Simulation summary

Crystal & Space group & System & Method & Remark & Result \\
\hline
CrMoC & P3m1, #156 & - & GGA-PBEsol & - & average volume per atom 11 A^3/atom \\
(001) Cu$_{4}$Ni$_{3}$Hf$_{2}$ surface & C2/m, #12 & 12.0 Å slab & HSE & - & electronic density of states near the Fermi level (within about 0.2 eV) 0.330 states/eV per atom \\
Ni$_{5}$PdCo$_{2}$ & R3m, #160 & platinum on the nickel site (Pt$_\text{Ni}$) (site 2 of 5), dopant: Pt, 5% & r²SCAN & - & unit-cell parameter a 2.538 angstrom; unit cell dimension c 49.12 angstrom; average bond length at the dopant site (12 nearest neighbors) 2.537 angstrom; ΔV$_{atom}$/V$_{atom}$ 1.527 % \\
La3Co2Ga3 & C2/m & - & r²SCAN & - & average volume per atom 22 A^3/atom \\
GaB$_{2}$NAs$_{2}$ & P3m1, #156 & neutral antisite boron on the gallium sublattice (B$_\text{Ga}$), relative to the pure elements, supercell of 54 atoms & rVV10 & doubtful: it includes the strain energy of another functional's geometry & energy of formation 1.2 eV \\
AgCa$_{2}$ & P$\bar{6}$2m, #189 & - & r2SCAN+rVV10 & - & electronic density of states near the Fermi level (within about 0.4 eV) 0.658 states/eV per atom \\
GaB$_{5}$P$_{6}$ & P3m1, #156 & oxygen on the phosphorus site (O$_\text{P}$) (site 2 of 6), dopant: O, 16.7% & GGA-PBEsol & - & electronic density of states near the Fermi level (within about 0.4 eV) 0.133 states/eV per atom \\
(001) MgSi$_{2}$O$_{5}$ surface & Cmcm, #63 & 9.6 Å slab & MS0 & - & calculated band-gap energy 4.0 eV \\
GaInCu$_{4}$TiSc & P4/mmm, #123 & - & vdW-DF-C09 & - & electronic density of states near the Fermi level (within about 0.4 eV) 0.644 states/eV per atom \\
AgCuSb & P4/nmm & As substituting for Sb, 1 in 8 & r2SCAN+SOC & doubtful: it includes the strain energy of another functional's geometry & substitution energy 0.1 eV \\
Pt$_{2}$IrZr & P4/mmm, #123 & hafnium on the zirconium site (Hf$_\text{Zr}$), 1 out of 8 & r2SCAN+SOC & - & electronic density of states near the Fermi level (within about 0.4 eV) 0.518 states/eV per atom \\
(101) GaFe$_{4}$Hf$_{5}$ surface & P4/mmm, #123 & 9.2 Å slab & GGA-PBEsol & doubtful & work function 4.0 eV \\
(010) SnSi$_{3}$CGe$_{3}$ surface & Amm2, #38 & 8.2 Å slab & r²SCAN & - & work function 4.8 eV \\
InTi$_{2}$N MAX phase & - & hafnium on the indium site (Hf$_\text{In}$), dopant: Hf, 25% & HSE12s & - & electronic density of states near the Fermi level (within about 0.4 eV) 0.470 states/eV per atom \\
(100) Sc$_{3}$SeS$_{2}$ surface & Immm, #71 & 7.4 Å slab & LDA & - & work function 3.2 eV \\
AgCu$_{3}$Hf$_{4}$Ge$_{8}$ & I$\bar{4}$2m, #121 & - & GAM & doubtful: it includes the strain energy of another functional's geometry & ΔE$_{mix}$ vs. P4/nmm HfCuGe$_{2}$ and P4/nmm HfAgGe$_{2}$ 17.57 meV/atom \\
AgCuCo$_{6}$ & Pmm2, #25 & - & PBEsol+SOC & - & total magnetic moment per atom 1.3 Bohr magnetons per atom \\
Cu$_{3}$Ag$_{7}$ & P4/mmm, #123 & - & PET-OMAD-S (machine-learned potential) & - & average volume per atom 15 A^3/atom \\
InAl$_{3}$Ti$_{6}$Hf$_{6}$ & Fmm2, #42 & - & GGA-PBEsol & - & average volume per atom 19 A^3/atom \\
Mo$_{3}$HfS$_{4}$Te$_{2}$Se$_{2}$ & Cm, #8 & - & HSE & - & electronic density of states near the Fermi level (within about 0.4 eV) 0.225 states/eV per atom \\
C15b Laves phase SnCu$_{4}$Mg & - & antimony on the tin site (Sb$_\text{Sn}$), 1 out of 4 & LDA & - & electronic density of states near the Fermi level (within about 0.4 eV) 0.162 states/eV per atom \\
VMo2NbS8 & Cm & neutral S vacancy (site 8 of 8), 24-atom cell, from the pure elements & rVV10 & - & energy of formation 2.3 eV \\
(0001) NiPd$_{3}$ surface & P6$_{3}$/mmc, #194 & 4.4 Å slab & GGA-PBEsol & - & work function 5.3 eV \\
ZrP2O6F2 & P-3 & neutral F vacancy, 33-atom cell & r2SCAN+D3(BJ) & - & avg. 1NN radial relaxation around the defect (+ outward, − inward) -0.050 angstrom; displacement d$_{max}$ of the most displaced host atom 0.050 angstrom \\
(001) IrLaGe surface & P2$_{1}$3, #198 & 6.5 Å slab & HSEsol+SOC & - & electronic density of states near the Fermi level (within about 0.2 eV) 0.547 states/eV per atom \\
Al$_{2}$Ag$_{3}$Sc & P6$_{3}$/mmc, #194 & - & mBEEF & - & electronic density of states near the Fermi level (within about 0.4 eV) 0.362 states/eV per atom \\
SnTeS$_{4}$ & Pmn2$_{1}$, #31 & indium on the tellurium site (In$_\text{Te}$), 1 out of 4 & HSE06+D3(BJ) & doubtful & calculated largest energy gap near the Fermi level 0.773 eV; net magnetic moment of the simulation cell (spin only) 0.500 Bohr magnetons; maximum site-projected spin moment 0.054 Bohr magnetons \\
Sn$_{2}$Lu & - & thin (001)-oriented layer, thickness of about 8 Å, with substitution of the outermost Lu by Y & HSE12s & - & calculated band-gap energy 0.0 eV \\
(010) KAs$_{2}$ surface & C2/m, #12 & 10.9 Å slab & TM & doubtful: it includes the strain energy of another functional's geometry & γ$_{surf}$ 0.5 J/m² \\
Mo4ReS9Te & Cm & - & LDA & - & total magnetic moment per atom 0.0 Bohr magnetons per atom \\
Ta2W3S10 & P1 & Br substituting for S (site 10 of 10), 1 in 20 & rVV10 & - & electronic density of states near the Fermi level (within about 0.4 eV) 0.313 states/eV per atom \\
(110) TaZr$_{3}$Si$_{2}$ surface & Fmm2, #42 & 9.0 Å slab & GGA-PBEsol & - & electronic density of states near the Fermi level (within about 0.2 eV) 0.798 states/eV per atom \\